β-Si₃N₄(0001) with mixed OH/NH termination (6.0 and 6.0 groups per nm², respectively), (1,3-cyclohexadiene)(p-cymene)ruthenium adsorbed, supercell area of 1.50 nm² by optB88-vdW//r²SCAN+rVV10 (remark: not checked against measurements; the slab has a lower form) → adsorption energy of the intact molecule, negative when bound -1.04 eV
Si₂CN₄ in Aea2, #41, Mg interstitial defect (Mgᵢ) by DD-RSH-CAM (remark: this charge state isn't settled) → nearest-neighbour Mg–N distance, charge state -1 2.07 Å, nearest-neighbour Mg–N distance, charge state -2 2.03 Å, nearest-neighbour Mg–N distance, charge state -4 2.20 Å
wz-AlN:Be,Ti with 8.33% Be and 8.33% Ti as percentages of all cation sites, cell and ions relaxed to zero stress, one Al₄₀Be₄Ti₄N₄₈ SQS cell, single ferroelectric domain by DFT-r2SCAN (remark: not checked against measurements) → elastic stiffness coefficient c11 (Voigt notation) 380 GPa, elastic stiffness coefficient c12 (Voigt notation) 139 GPa, elastic stiffness coefficient c13 (Voigt notation) 115 GPa, elastic stiffness coefficient c33 (Voigt notation) 331 GPa, elastic stiffness coefficient c44 (Voigt notation) 116 GPa
HCl* dissociation into Cl* and H* on CO-covered Rh(111) (CO coverage 7.9 nm⁻²), A = 1.01 nm² by RPBE//rev-vdW-DF2 → reverse activation energy relative to the separately adsorbed products 0.93 eV
α-cristobalite SiO₂(101) with a surface Si–CH₃ density of 4.9 nm⁻², Cl atom (bonded to Si of the surface) of reacted Cl2 (split into CH3Cl (with CH3 from the slab, with no bond to the surface) and Cl (on Si)), adsorbate coverage of 0.61 per nm² by r²SCAN on r²SCAN+rVV10 geometries (remark: other products may be lower) → ground-state QTAIM charge of Cl -0.77 e, Bader charge on Cl in the core-hole state, including the charge of the hole 0.03 e, extra electrons in the adsorbate's Bader volumes with the core hole relative to the ground state (overestimate of charge transfer) 0.15
calcium silicide (CaSi) in Cmcm, #63, Ca_Si–V_Si defect complex by DFT-r2SCAN (remark: not checked against measurements; a lower path may exist; uses lower magnetic states in which it wasn't relaxed) → migration volume for diffusion along [100] 26.1 Å³, Vineyard prefactor for migration along a 8.0 THz, modulus of the transition state's imaginary vibrational frequency for the jump along the a axis 2.6 THz
V_O defect in the interface region of a-HfO₂ on a-InGaZnO₄, 2.0 Å into the amorphous InGaZnO4 from interface 2, total charge 0, reaction: the O vacancy + H2 → 2 H on its cations by r²SCAN+rVV10 (remark: one path at one site in one model; not checked against measurements) → energy of the reaction-path starting point relative to the neutral site and H₂ at infinite separation 0.50 eV, E_TS − E(site⁰) − E(H₂, gas) 1.30 eV, E_FS relative to neutral site + H₂(g) 0.21 eV
V_O defect in the interface region of a-HfO₂ on a-Al₂O₃, at a depth of 0.5 Å in amorphous Al₂O₃ from interface 2, with 2 Al and 1 Hf nearest neighbors by TASK (remark: one site in one model; the glass itself may hold the carrier; the same calculation in HSE06 missed its lab check) → (0/-2) charge transition level above the VBM of amorphous HfO₂ 4.48 eV
bare RuAl(110), Cl atom (bonded to Al and 2 Ru of the surface) of reacted TaCl5 (split into Cl4Ta (on Al and Ru) and Cl (on Al and Ru)), coverage 1.00 per nm² by RPBE ΔSCF on r²SCAN+rVV10 geometries (remark: not checked against measurements; other products may be lower) → Cl 2p3/2 binding energy plus the adsorbate-free surface's work function, minus the mean 2p3/2 binding energy of the inequivalent Cl atoms bonded to Ta in gaseous TaCl₅ -2.35 eV
YAG (Y3Al5O12) in Ia-3d, Zn on Y's site by r²SCAN with HSE06 band edges (remark: a further charge may be stable; this method missed its lab check) → highest stable charge state 0.00 e, lowest value of q among the stable charge states -1 e
TiSi in Pnma, interstitial F, under 1 bar each of HF and H2, if no compound forms by RPBE on rescaled r²SCAN geometries (remark: not checked against measurements) → log₁₀ solubility of F (F/host atomic ratio) at 100 °C -40.0, log₁₀ solubility of F (F/host atomic ratio) at 400 °C -24.4, log₁₀ solubility of F (F/host atomic ratio) at 800 °C -17.1
non-crystalline In–Ga–Zn oxide with [In]:[Ga]:[Zn] = 4:2:3, hydroxyl's H at an O vacancy holding two H (charge +2) by DFT-r2SCAN (remark: such values missed their lab check, which had only other elements; a learned potential made the glass) → unsigned quadrupolar coupling C_Q of the ²H nucleus, average of 6 sites 0.241 MHz, min. absolute ²H QCC (C_Q, 6 sites) 0.125 MHz, maximum magnitude of the ²H quadrupolar coupling constant C_Q over 6 sites 0.290 MHz, standard deviation (1σ) of the magnitude of the ²H quadrupolar coupling constant C_Q over 6 sites 0.065 MHz
*CH₃C(O)₂CHC(C)O + *O → *CH₃C(O)₂CC(C)O + *OH on Mo(110) by rev-vdW-DF2 (remark: not checked against measurements) → ΔE_rxn (species adsorbed separately) 1.37 eV
low-density amorphous structure of InGaZnO₄ at 5.53 grams per cubic centimetre, Zn atom (bonded to 4 O at 1.97 to 2.02 Å), sample 7, generated by quenching, no defect introduced by HSE06 on r²SCAN geometries (remark: such values missed their lab check; a learned potential made the glass) → electric quadrupole interaction constant C_Q(⁶⁷Zn) 9.7 MHz
2H-MoSe₂:Re (P63/mmc, 12.5% Mo-site substitution, [Re] = 2.0×10²¹ cm⁻³), layered bulk crystal, periodic neutral dopants, pristine r2SCAN+rVV10 cell, no SOC by r²SCAN on r²SCAN+rVV10 geometries (remark: not checked against measurements) → mean position above E_v of the Re d level in the conduction band 1.21 eV, Re d-band minimum in the conduction band (relative to E_V) 0.790 eV, upper edge of the Re d level in the conduction band relative to the VBM 1.39 eV, electron filling of the rhenium d level resonant with the conduction band 22 %, fraction of the conduction-band Re d level localized on Re 31 %
the reaction cyclo[C(CH2CH3)CH2CH2CHCHCH]* → cyclo[C(CH2CH3)CH2CHCHCHCH]* + H* on Ru(0001) by rev-vdW-DF2 → stretched C-H bond length in the TS geometry (bond breaking) 1.38 Å, absolute value of the transition-state imaginary frequency, frozen slab 542 cm-1, transition-state net Bader charge of the adsorbate -0.40 e, E_ZPE(TS) − E_ZPE(IS) -0.13 eV